Calculated properties

- Cs₂ZnSnTe₄(100) surface (space group #121), d_slab = 9.0 Å: DFT-HSE06 VBM depth below vacuum 5.70 eV
- Hf₂S₃Te, two-dimensional structure: DFT-HSE06 VBM depth below vacuum 5.43 eV